| compound | symmetry | case | theory | remark | minimum Al-Sb bond length at the Al core [angstrom] | longest Al–Sb bond length in the Al dislocation core [angstrom] | homonuclear Al-Al bond length, Al core [angstrom] |
|---|---|---|---|---|---|---|---|
| AlSb (aluminum antimonide) | F-43m | 30° Shockley partial dislocation, Burgers vector 1/6⟨112⟩, line along ⟨110⟩, glide plane (111), core structure: glide set, with its core atoms paired along the line, dipole array with cores 21 Å apart | r2SCAN | not checked against measurements | 2.63 | 2.77 | 2.62 |